Simulation summary

Task: estimate the LAK on r2SCAN geometries result for an O atom (bonded to 4 Ga; 2.84 Å from the defect) at interstitial H (charge -1; as a hydroxyl; nearest metals Ga at 2.6 Å, In at 2.7 Å, In at 2.8 Å, In at 2.9 Å and Zn at 2.9 Å) in amorphous In-Ga-Zn-O (In:Ga:Zn = 1:4:1) (remark: such values missed their lab check; a learned potential made the glass; metals trap two of the electrons, and in HSE06 such forms are almost never as stable as charge +1; includes a lasting rearrangement of the glass).
Answer: C_Q (e²qQ/h) of ¹⁷O 4.06 MHz

Task: estimate the r2SCAN+rVV10 result for wurtzite AlN with Y on 16.7% of the cation sites ((0001) film at -1% biaxial strain, one quasi-random Al40Y8N48 cell, single domain) (remark: not checked against measurements).
Answer: e33 1.59 C/m2, e31 -0.79 C/m2, e15 -0.48 C/m2 and piezoelectric modulus e31,f of a laterally clamped film -1.42 C/m2

Q: What does B3LYP-D4/C-PCM with 12 explicit outer waters give for the aqueous species La(H3SiO4)(H2O)7²⁺ (square antiprismatic, singlet, ligand bound by 1 O, protonated at O ×3; ligand, in any protonation state: silicate)?
A: The mean La–O_ligand bond distance is 2.449 Å, the average lanthanum–water bond length is 2.668 Å, the number of hydrogen bonds donated to outer-sphere water molecules is 13 and the number of hydrogen bonds donated to the solute by outer-shell water molecules is 6.

Q: What does r2SCAN give for O-vacancy-assisted migration of O-site N in hexagonal La2O3 (P-3m1) (path: the lowest for long-range travel within one plane, charge -1) (remark: a rival form or path lies close; not checked against measurements)?
A: The lowest principal value of the elastic dipole difference, saddle point minus orientation-averaged ground state (positive = expansive) is 0.4 eV, the ΔP2 (ΔP1 ≤ ΔP2 ≤ ΔP3), principal values of the saddle-point elastic dipole minus the orientation-averaged ground-state dipole, positive = expansive is 1.7 eV and the largest eigenvalue of ΔPij = Pij(saddle) − ⟨Pij(ground state)⟩ averaged over orientations (positive for lattice expansion) is 3.8 eV.

Q: What does CCSD(T)//ωB97X-D3(BJ) give for the RuCl3 + F channel of gas-phase RuFCl3 dissociation (remark: not checked against measurements; some of this molecule's thresholds have a large triples correction; a ground state's spin is unsure)?
A: The bond strength (BDE, 0 K) is 3.18 eV.

Q: What does r2SCAN+rVV10 give for pyridine adsorbed on Si(100)-(2×1), with one F on each dimer atom (coverage 0.85 per nm², intact) (remark: at best metastable, as a reacted form is lower in r2SCAN+rVV10)?
A: The d_min(N_ads-Si_surf) is 1.93 Å, the largest C-N bond length change upon adsorption is 0.012 Å and the maximum adsorption-induced C–C bond length change is -0.011 Å.

Task: estimate the rev-vdW-DF2//r2SCAN+rVV10 result for the removal of one surface atom as InCl3(g) on initially bare InP(110), after adsorbing 12.2 Cl per nm² (1.47 nm² cell) (remark: not checked against measurements; a rebuilt layer, which a real surface needn't reach; an upper bound).
Answer: lowest removal energy found among the sites, with any ligands supplied by the surface 1.47 eV

Q: What does optB88-vdW//rev-vdW-DF2 give for Ni(CH3CH(CH3)NC(CH2)NCH(CH3)CH3)(iPr-amd) adsorbed on Si-terminated NiSi2(111) (iPr-amd: N,N'-diisopropylacetamidinate) (remark: the same calculation in rev-vdW-DF2 missed its lab check)?
A: The E_f (vs. Ni(s), CH4(g), NH3(g), H2(g)) is 11.11 eV.

Task: estimate the HSE06 result for Sb_{Si} in α-quartz SiO2 (P3_221) (charge 0, spin 1/2, about C1 symmetry, nucleus: O with 1 Si at 1.61 Å and 1 Sb at 1.91 Å, 1.91 Å from the atom with the most spin).
Answer: isotropic hyperfine interaction with the oxygen-17 nucleus -40.8 MHz, ¹⁷O anisotropic HFCC A_aniso (A∥ = A_iso + 2A_aniso) -3.77 MHz, ¹⁷O quadrupole coupling constant -6.77 MHz, EFG asymmetry parameter η 0.31, integrated spin magnetization in the atom's Voronoi volume 0.022 electrons and s-projected spin magnetization within the atom's PAW sphere 0.005 electrons

Task: estimate the one-shot HSE06 on r2SCAN+rVV10 orbitals and geometries result for an unsupported 6-cation-layer ZrO2 (010) slab cleaved from the antipolar Pbca phase (indexed on a 10.1 × 5.3 × 5.1 Å cell, at -3% biaxial strain, bare) (remark: this method missed its lab check; the k-mesh can miss a band edge).
Answer: ionization energy (IE) from the bulk VBM to the mean vacuum level of the two faces 8.73 eV

Q: What does r2SCAN on r2SCAN+rVV10 geometries give for a Si atom (bonded to O and 3 C) of intact adsorbed SiMe3(OEt) on clean Mo(110) surface (coverage 0.89 per nm²) (remark: the hole is probably overscreened in this small cell)?
A: The Si Bader charge (core-hole state, incl. hole charge) is 2.16 e and the screening electrons gained by the adsorbate with the core hole (Bader count, which overstates charge transfer) is 0.42.

Q: What does PBEsol give for the band of the C-C stretch of CH3 bonded to C (mixed with the rock of CH3 bonded to C; skeletal bend at S bonded to C and two Cu; one mode per cell) at the reacting site after the step EtSH → SEt* + H* (EtSH dissociates at a bond to H) on clean Cu(111) surface (0.9 nm² cell) (remark: the product may have lower forms)?
A: The average length of the bonds undergoing the stretching vibration is 1.509 Å.

Task: estimate the r2SCAN+rVV10 result for Zn and V co-doped wurtzite AlN (16.7% and 8.33% of cation sites, respectively) (stress-free, one quasi-random Al36Zn8V4N48 cell) (remark: this method missed its lab check; the gap is narrow, which makes responses unsure).
Answer: kt2 (electromechanical coupling) 5.2 %

Task: estimate the rev-vdW-DF2 result for CH2CHCCH on the Al-terminated (110) surface of Al3Ta (remark: this method missed its lab check).
Answer: adsorption energy E_ads (negative = bound) -2.15 eV and E_f (vs. CH4(g), H2(g)) 4.75 eV

Task: estimate the LAK + Landauer transport result for the Rh/Rh via interface, fcc (111) on both sides, with 12.4 F atoms/nm² at the interface (listed from the bottom up, close-packed rows parallel, the two leads twinned) (remark: the same calculation in r2SCAN missed its lab check on sharp joins of pure metals; an idealized interface).
Answer: RA product 1.09 fΩ m², ⟨R⟩, average electron reflection probability 70.7 % and area-normalised Landauer conductance, G/A 0.6489 ×10¹⁵ S/m²

Task: estimate the r2SCAN result for Ni3Ti-type Pd3Hf (r2SCAN structure).
Answer: resistivity–mean free path product for transport along a, constant-λ approximation 45.4 ×10⁻¹⁶ Ω m², (ρ₀λ)_c, constant mean free path 26.9 ×10⁻¹⁶ Ω m² and resistivity scaling figure of merit ρλ (constant-λ approximation, from orientation-averaged σ) 36.9 ×10⁻¹⁶ Ω m²

Q: What does HSE06-D3//r2SCAN+rVV10 give for SiH3(NMe2) adsorbed on fluorinated monoclinic HfO2(001), with 7.6 bridging F per nm² (coverage 0.95 per nm², intact) (remark: not checked against measurements; one of several forms of this termination; the surface is metastable, as it has a lower form; at best metastable, as a reacted form is lower in r2SCAN+rVV10)?
A: The adsorption energy (negative if bound) is -1.35 eV.

Q: What does HSE06 give for an adatom of H on the Se face on free-standing monolayer MoSSe (Janus 2H) (remark: the same atoms are lower as another defect; not checked against measurements)?
A: The E^f[D^0] with H2(g) as the reservoir is 1.80 eV.

Q: What does transition-state theory on rev-vdW-DF2//r2SCAN+rVV10 give for the reaction Ru(dmbd)(CO)3 → C9H9O3Ru* + H* (by C-H scission, on the surface's metal atoms; Ru(dmbd)(CO)3 = tricarbonyl(2,3-dimethylbutadiene)ruthenium) on (0001) face of ruthenium with atomic oxygen adsorbed in one of every four hcp hollows (2×2 periodicity) (1.01 nm² cell, gas at 10 Pa) (remark: this method missed its lab check on sticking probabilities; assumes that the H is carried off; with estimated vibrations)?
A: The log10 of the site-normalised net rate (s⁻¹) at 150 °C, parallel reactions not considered is -6.5, the log10 of the site-normalised net rate (s⁻¹) at 250 °C, parallel reactions not considered is -2.8, the log10 of the site-normalised net rate (s⁻¹) at 350 °C, parallel reactions not considered is -0.2 and the log10 of the site-normalised net rate (s⁻¹) at 450 °C, parallel reactions not considered is 1.6.

Q: What does harmonic transition-state theory on r2SCAN+rVV10//rev-vdW-DF2 give for the reaction Ni(tmeda)Cl2* + H* → Ni(tmeda)Cl* + HCl* on Ni-terminated δ-Ni2Si(100) (axes b < a < c) (tmeda: tetramethylethylenediamine) (remark: the same calculation in rev-vdW-DF2 missed its lab check on barriers; only an estimate, as no saddle converged)?
A: The 200 °C forward rate constant per site at unit coverages, log10(k/s⁻¹) is 5.9, the 300 °C forward rate constant per site at unit coverages, log10(k/s⁻¹) is 7.5, the 400 °C forward rate constant per site at unit coverages, log10(k/s⁻¹) is 8.6 and the log10 kb (s⁻¹ per site, unit coverages) at 300 °C is 3.4.

Task: estimate the DLPNO-CCSD(T)/CBS//B3LYP-D4 plus ωB97M-V/SMD solvation result for the reaction HF + SiH(GeH3)2(SiH3) → SiHF(GeH3)2 + SiH4 in aqueous solution (undissociated molecules at 1 mol/L in pure water, no explicit solvent) (remark: checked against only a few measurements; the continuum hydrates HF too weakly).
Answer: Gibbs free energy of reaction at 25 °C -88.9 kJ mol⁻¹

Q: What does ωB97M-V/SMD//B3LYP-D4 with no outer waters give for [Ti(C4H6NO4)(OH)3(H2O)]⁰(aq) (distorted octahedral, singlet, ligand bound by 1 amine N and 1 carboxyl O, protonated at carboxyl O; ligand, in any protonation state: L-aspartate)?
A: The E(HOMO) is -10.288 eV, the orbital energy of the possibly diffuse LUMO is 0.575 eV, the continuum solvation free energy ΔG_solv is -201.9 kJ mol⁻¹ and the μ is 17.52 D.

Q: What does HSE06 on r2SCAN geometries give for an O atom (bonded to 1 In, 1 Ga and 1 Zn; 3.59 Å from the defect) at interstitial H (charge -1; as a hydroxyl; nearest metals Ga at 2.5 Å, In at 2.6 Å, Zn at 2.8 Å, In at 3.0 Å and In at 3.1 Å) in low-density non-crystalline InGaZnO4 (mass density 5.24 g/cm³) (remark: such values missed their lab check; a learned potential made the glass; metals trap two of the electrons, and in HSE06 such forms are almost never as stable as charge +1)?
A: The C_Q (e²qQ/h) of ¹⁷O is 5.31 MHz.

Task: estimate the optB88-vdW//PBE0-D3(BJ) result for the gas-phase reaction CH3CH2CH2N(CH3)CH3 → CH3CH2CH2 + N(CH3)2 (remark: not checked against measurements).
Answer: reaction enthalpy at 298 K 308.6 kJ mol⁻¹

Task: estimate the ωB97M-V//ωB97X-D3(BJ) result for gaseous V(NH2)3 (name: triamidovanadium).
Answer: positive-ion energy change on relaxing from the neutral's geometry -0.67 eV

Q: What does ωB97M-V//ωB97X-D3(BJ) give for the gas-phase dissociative ionization e⁻ + ZrCl(OMe)2 → ZrCl(OMe)⁺ + OCH3 + 2 e⁻ (remark: not checked against measurements)?
A: The thermochemical threshold at 0 K is 11.61 eV.

Q: What does LAK on r2SCAN geometries give for an O atom (bonded to 1 In and 2 Ga at 1.84 to 2.12 Å) in amorphous In-Ga-Zn-O (In:Ga:Zn = 1:3:2) (defect-free, quenched sample 3) (remark: such values missed their lab check; a learned potential made the glass)?
A: The C_Q (e²qQ/h) of ¹⁷O is 5.24 MHz.

Task: estimate the RPBE//rev-vdW-DF2 result for AlH(CH3)2F on Al/Rh-terminated RhAl(110) (remark: the same calculation in rev-vdW-DF2 missed its lab check; a pose with a barely broken bond is lower; some starts fell apart, so it may be short-lived).
Answer: E_f (vs. Al(s), CH4(g), HF(g), H2(g)) -0.89 eV

Task: estimate the B2GP-PLYP-D3(BJ)//ωB97X-D3(BJ) result for the gas-phase dissociative ionization e⁻ + P(NMe2)3 → P(NMe2)2⁺ + NMe2 + 2 e⁻ (remark: not checked against measurements).
Answer: thermochemical threshold at 0 K 8.31 eV

Task: estimate the r2SCAN + T-matrix and Boltzmann transport result for Nb_{C} in C (Fd-3m) (charge -1, 2 unpaired electrons, no free-carrier scattering, 1e20 defects/cm³) (remark: this method missed its lab check on dopants that give free carriers; leaves out scattering by the defect's spin or reorientation).
Answer: drop in κ_lat at T = 300 K 80 % and added lattice thermal resistivity Δ(1/κL) at 300 K 1.7 m K/kW

Task: estimate the r2SCAN-D4/SMD//B3LYP-D4 result for the aqueous cleavage of the Zn-O bond of Zn(OH)(H2O)2-OIn(OH)2(H2O) (a cluster model of an oxide of In, Ga, Zn or Sn, such as IGZO or ITO) by HF with H3O⁺ (3 further explicit waters, etchant at 1 mol/L, its parts already together, a path on which the metal first binds the new group) (remark: this method missed its lab check; the metal has fewer neighbors than in many solids, so may react far more easily than its film; the metal may hold too few waters; ωB97M-V's barriers on metals are below measured ones; forms with a further bridge, which can be much lower, were left out).
Answer: ΔG‡(25 °C, largest rise from reactants or any earlier minimum) 43.5 kJ mol⁻¹ and lg(k/s⁻¹) per bond from Eyring theory at 25 °C and c(preassociated etchant) = 1 mol/L 5.2

Q: What does ωB97M-V/SMD//B3LYP-D4 give for the third transition state in the aqueous cleavage of the Si-O bond of Si(OH)-O at a corner of the cage Si4O6, whose other corners bear H (a cluster model of SiO2) by water (3 further explicit waters, in pure water, associative path; at this point: Si-O breaks and H transfer)?
A: The Si-O Wiberg bond order (bond to the leaving group) is 0.31, the IAO partial charge of the central Si is 1.88 e and the leaving O atom charge (IAO) is -0.99 e.